Calculated properties

Within PBE0-D3(BJ)/SMD//B3LYP-D4, Si–O bond cleavage in the low-k organosilicate cluster model Si(CH3)2(OH)–OSi(OH)3 by HF with H3PO4 in aqueous solution (with 3 extra water molecules treated explicitly, 1 mol L⁻¹ preassembled etchant, via an associative pathway) (remark: this method missed its lab check) is found to have a Gibbs energy of activation at 25 °C taken as the largest increase from the reactants or any preceding minimum of 78.7 kJ/mol and a log10 of the per-bond transition state theory rate in s⁻¹ at 25 °C with 1 M preformed etchant complex of -1.0.
The etch step (*Ge)SiF3 + HF(g) → *GeH + SiF4(g) (HF breaking the last Si-Ge back bond) on H-covered Ge(111) with one adatom bound to each topmost Ge (1.25 nm² slab model) was studied in r2SCAN+rVV10, where its zero-point energy term ΔZPE in the reaction barrier from the adsorbed state equals -0.11 eV, its ZPE correction to E_TS (referenced to the separated reactants) equals -0.06 eV, its vibrational zero-point correction to ΔE_ads of the unreacted molecule equals 0.06 eV and its zero-point energy correction to the reaction energy from separated reactants to separated products equals 0.02 eV.
Ga on Zn's site next to a vacancy of In in InGaZnO4 (P2/m) (with its cations ordered, on the In site with 6 O neighbours at a mean 2.19 Å, net spin 2 μB at charge +2 and 1 μB at charge +1) was studied in r²SCAN (remark: the same atoms are lower as another defect; one charge would lose its carrier to a band; this method missed its lab check), where its charge-state transition level (2+/1+) referenced to the VBM equals -0.13 eV and its charge-state transition level (2+/1+) under the CBM equals 1.93 eV.
the first transition state in the aqueous cleavage of the Ge-Si bond of GeH2(OH)-SiH3 (a cluster model of SiGe) by NH2O⁻ (3 further explicit waters, etchant at 1 mol/L, associative path; at this point: Ge-O forms and H transfer) was studied in B3LYP-D4/C-PCM, where its Ge–Si_LG distance (LG: leaving group) equals 2.377 angstrom, its magnitude of the imaginary frequency ν‡ equals 673 cm^-1, its germanium–oxygen separation along the forming bond equals 2.468 angstrom and its angle between the forming bond and the leaving-group bond equals 77 °.
Within DD-PBE0 on HSE06 geometries, interstitial Ag in 4H-SiC (P63mc) (4H polytype, charge 0, spin 1/2, about Cs symmetry, nucleus: Ag with 5 C at 2.00 to 2.44 Å and 5 Si at 2.15 to 2.46 Å, part of the defect, 2.15 Å from the atom with the most spin) (remark: this charge is never the stable one) is found to have a N↑ − N↓ in the atom's Voronoi cell of 0.017 electrons.
Ordered Hf-for-Ru substitution (1 per 16 Ru sites) in Ru (P63/mmc) (Ru15Hf (P-6m2), uncharged cell, stretched in the [0001] direction with all other strains free to relax) was studied in r²SCAN (remark: run without spin, though a magnetic state lies lower at the highest stress), where its transverse strain perpendicular to the loading direction and to [2-1-10] at 1% tensile strain equals -0.2 %, its transverse strain perpendicular to the loading direction and to [2-1-10] at 2.5% tensile strain equals -0.6 %, its transverse strain perpendicular to the loading direction and to [2-1-10] at 5% tensile strain equals -1.1 %, its transverse strain perpendicular to the loading direction and to [2-1-10] at 7.5% tensile strain equals -1.5 %, its transverse strain perpendicular to the loading direction and to [2-1-10] at 10% tensile strain equals -1.9 % and its transverse strain perpendicular to the loading direction and to [2-1-10] at 12.5% tensile strain equals -2.4 %.
Within PBEsol ΔSCF on r2SCAN geometries, an O atom (bonded to 3 Hf at 2.01 to 2.12 Å; 2.4 Å from the defect's centre; 3.2 Å into the monoclinic HfO2(001) from the electrode's outer plane) at interstitial H (0.9 Å outside the electrode's outer plane) in a stack of monoclinic HfO2(001) between TiN(111) electrodes (remark: atoms' shifts narrowly missed their lab check; one small model of the interface; the shift's zero is unsure by a few tenths of an eV) is found to have an O 1s BE shift (zero at the mean line of defect-free monoclinic HfO2(001), 3–5.5 Å from the metal) of -0.19 eV, an initial-state term of ΔE_B(O 1s) relative to the mean E_B at 3–5.5 Å from the metal in defect-free monoclinic HfO2(001) of -0.18 eV and a final-state part of the O 1s CLS vs. the mean line in pristine m-HfO2(001) at 3–5.5 Å from the metal of -0.01 eV.
a threefold-coordinated Si atom bonded to two O and one Si near the interface of SiO2 on Si0.75Ge0.25(110) strained to the in-plane lattice constant of Si (1.4 Å into the amorphous SiO2 from interface 1, total charge 0, reaction: Si-H + HCl → Si-Cl + H2) was studied in HISS (remark: one path at one site in one model; the products have a lower arrangement; not checked against measurements), where its ΔE of the final state (reference: passivated site alone at q = 0 and free HCl) equals 0.16 eV.
Within r2SCAN+rVV10, the etch step *Ta + *OH + HCl(g) + H2O(g) → *Ta-Cl + H2O(g) + H2O(g) (HCl turning OH into H2O, with H2O as the proton's relay) on OH-functionalized amorphous Ta2O5 at 4.7 OH/nm² (one Ta whose initial Ta–O distances are 1.90, 1.90, 1.90, 2.04, 2.09, 2.10 Å, in a 1.27 nm² cell) (remark: not checked against measurements; a higher saddle may lie on the way; one patch of a glass that a learned potential made; the saddle covers only a later part of the step; the surface is metastable, as it has a lower form) is found to have a barrier height ΔE‡ above the adsorbed pre-reaction complex of 0.12 eV and a TS energy relative to isolated reactants of -1.11 eV.
a capacitor at V = 0 (film: wurtzite Al0.67Sc0.33N (0001), both electrodes: TiN (111) with Ti termination) (8 cation planes thick, ordered alloy with zigzag chains of the rarer cation, rock-salt TiN strained to fit the film, single domain, with Ga in place of all the outermost cations at its top interface, polarized away from the top interface) was studied in PBEsol on r2SCAN+rVV10 geometries (remark: not checked against measurements; the electrode is strained by up to 5.6%; an interface reacted; carriers spilled into the film in r2SCAN+rVV10, so barriers and fields reflect a pinned band edge, not the interface), where its E_⊥ in the film (normal to the film plane, negative if opposing P) equals 13.5 MV/cm.
Within r2SCAN+rVV10//rev-vdW-DF2, RhF4* on Si-terminated RhSi(011) (MnP prototype, b < a < c) at a preadsorbed F coverage of 7.6 nm⁻² (lateral cell area: 1.58 nm²) (remark: the same calculation in rev-vdW-DF2 missed its lab check on clean surfaces; the surface itself rearranges; an adsorbed state may be short-lived; the search may have missed a lower arrangement of the layer) is found to have an adsorption energy ΔE_ads (exothermic negative) of -5.23 eV and a ΔΔE_ads vs. clean surface (positive = weaker binding) of 1.12 eV.
the aqueous cleavage of the Ge-Si bond of Ge(OH)2-Si on an edge of a ten-atom cage cut from silicon and capped with H, as on a (100) face, with Si elsewhere (a cluster model of SiGe) by HF2⁻ (with 3 extra explicit water molecules and 1 M etchant, via an associative route) was studied in LC-ωPBE-D3(BJ)/SMD//B3LYP-D4 (remark: this method missed its lab check), where its Gibbs energy change ΔG for forming the prereaction complex from the separated reactants at 25 °C equals 19.8 kJ/mol, its G(TS1) − G(separated reactants) for Ge–F formation at 25 °C equals 51.7 kJ/mol, its Gibbs free energy of the first intermediate (adduct) relative to the separated reactants at 25 °C equals 41.0 kJ/mol, its relative free energy of TS2 at 25 °C (Ge-Si cleavage, separated reactants taken as zero) equals 128.9 kJ/mol, its free energy of intermediate 2, with the bond cleaved and a new group on the centre, relative to the isolated reactants at 25 °C equals 121.5 kJ/mol and its G_rel of the 3rd TS (3 H transfers, T = 25 °C, separated reactants as reference) equals 136.8 kJ/mol.
Within transition-state theory on r2SCAN+rVV10, the reaction H* + H* → H2(g) (recombinative desorption) at two bonded surface atoms (In-H and N-H) on otherwise unpassivated InN(11-20) surface (lateral cell area of 1.40 nm²) (remark: this method missed its lab check on barriers) is found to have a base-10 logarithm of the barrier-crossing rate constant in s⁻¹ at 400 °C of -1.8, a base-10 logarithm of the barrier-crossing rate constant in s⁻¹ at 550 °C of 0.9 and a base-10 logarithm of the barrier-crossing rate constant in s⁻¹ at 700 °C of 2.8.
Within r2SCAN+rVV10, the reaction Si-O + NH3 → Si-NH2 + H-O of one molecule with one Si-O bond in glassy ZrSiO4 (attack at the Si of one SiO4 unit, 1.64 Å bond taken as typical, leaving O shared by 2 Si with a bridging angle of 120°) (remark: not checked against measurements; a learned potential made the glass; other bonds change too; the search is unsure in glasses with a metal) is found to have a pre-reactive complex energy relative to the separated reactants (free molecule and empty glass) of -0.61 eV.
Within r2SCAN + T-matrix and Boltzmann transport, a Ba atom occupying an In lattice site in zinc-blende InP (charge -1, defect conc. 1E20 cm-3, w/o free-carrier scattering) (remark: this method missed its lab check on dopants that give free carriers; rough, as an atom is too loosely held to be harmonic; its structure depends on the supercell's size) is found to have a mean phonon-defect scattering rate τ⁻¹ at 0.5 THz from the mass perturbation V_M alone of 0.0021 ns⁻¹, a mean phonon-defect scattering rate τ⁻¹ at 1 THz from the mass perturbation V_M alone of 0.052 ns⁻¹, a mean phonon-defect scattering rate τ⁻¹ at 1.5 THz from the mass perturbation V_M alone of 0.78 ns⁻¹, a mean phonon-defect scattering rate τ⁻¹ at 2 THz from the mass perturbation V_M alone of 4.4 ns⁻¹ and a mean phonon-defect scattering rate τ⁻¹ at 3 THz from the mass perturbation V_M alone of 2.9 ns⁻¹.
Within r2SCAN on a learned potential's geometries, a single F atom inserted into amorphous Al60Ti40 (mean across supercells) (remark: a learned potential made the glass; too high, as those sites weren't relaxed in DFT) is found to have a median energy of its other sites above the most stable of 1.32 eV.
Within r²SCAN, Co diffusing interstitially in HfSiO4 (I41/amd) (path: the lowest for long-range travel along one line, charge 0) (remark: a rival form or path lies close; not checked against measurements) is found to have an activation volume for migration (positive when the barrier increases with pressure) of 0.8 Å³.
Within ωB97M-V//ωB97X-D3(BJ), gaseous Ni(CH3NC(CH2)NCH3)(Me-amd) (Me-amd: N,N'-dimethylacetamidinate) is found to have an energy of the quartet relative to the doublet of 16.7 kJ/mol.
The etch step (*N)2(*NH)TiF + HF(g) → (*N)2TiF2···*NH2 (HF adding across the Ti-N back bond (to *NH); Ti in place of the reacting Si atom) on (0001) surface of β-Si3N4 terminated by NH2 (6.0 nm⁻²) and NH (6.0 nm⁻²) (1.50 nm² slab model) was studied in rev-vdW-DF2//r2SCAN+rVV10 (remark: r2SCAN+rVV10 missed its lab check on barriers), where its barrier height ΔE‡ above the adsorbed pre-reaction complex equals 0.69 eV, its TS energy relative to isolated reactants equals 0.00 eV and its backward activation energy E_a,b equals 0.88 eV.
Within r2SCAN+rVV10, the reaction Si3H8(g) → Si2H5* + SiH3* (dissociative adsorption; Si2H5 goes to the Si adatom and SiH3 to the Si rest atom) at an adatom and the nearest rest atom (bare Si and bare Si) on clean adatom-reconstructed Si(111)-2×2 (lateral cell size 1.54 nm²) (remark: so low a frequency is only rough) is found to have a lower bound on the imaginary frequency of the transition state of 89 cm^-1.
A Sn atom occupying an Y lattice site in cubic Y2O3 (at the Y site with 6 O neighbors (average distance 2.28 Å), spin moment 1 μB in the -2 charge state and 0 μB in the -3 charge state) was studied in r²SCAN (remark: one charge is never the lowest (negative U); the host also self-traps holes; such values missed their lab check), where its free-to-bound emission linewidth at 0 K (hole capture in charge state -3) equals 0.46 eV.
Within G0W0@ωB97X-D3(BJ)//ωB97X-D3(BJ), gaseous Hf(NMe2)(OH) (name: (dimethylamido)(hydroxo)hafnium) (remark: not checked against measurements) is found to have an electron binding energy of occupied level 1, numbered downward from the highest with degenerate levels taken together of 6.3 eV, an electron binding energy of occupied level 2, numbered downward from the highest with degenerate levels taken together of 8.8 eV, an electron binding energy of occupied level 3, numbered downward from the highest with degenerate levels taken together of 11.5 eV, an electron binding energy of occupied level 4, numbered downward from the highest with degenerate levels taken together of 12.1 eV, an electron binding energy of occupied level 5, numbered downward from the highest with degenerate levels taken together of 13.4 eV and an electron binding energy of occupied level 6, numbered downward from the highest with degenerate levels taken together of 14.1 eV.
the reaction Ti(CH3)2Cp2(g) + 6 Al(CH3)2Cl(g) + 13/2 H2(g) → Al3Ti(s) + 3 Al(CH3)Cl2(g) + 2 CpH(g) + 11 CH4(g) was studied in ωB97M-V with measured sublimation enthalpies and rev-vdW-DF2's formation energy of the solid (remark: this method missed its lab check), where its reaction enthalpy ΔH at T = 298 K equals -5.86 eV.
Within DD-PBE0 on HSE06 geometries, a Mo atom occupying a Ti lattice site in tetragonal TiSrO3 (charge +1, spin 1/2, about C1 symmetry, nucleus: O with 1 Mo at 1.94 Å, 1 Ti at 2.02 Å and 2 Sr at 2.72 to 2.76 Å, 1.94 Å from the atom with the most spin) (remark: some of the distortion may be the host's own) is found to have an isotropic ¹⁷O HFCC of -0.10 MHz, an electron–nuclear dipolar coupling constant T for ¹⁷O (A∥ = A_iso + 2T) of -8.66 MHz, a ¹⁷O quadrupolar coupling constant C_Q of -1.75 MHz and a N↑ − N↓ in the atom's Voronoi cell of 0.059 electrons.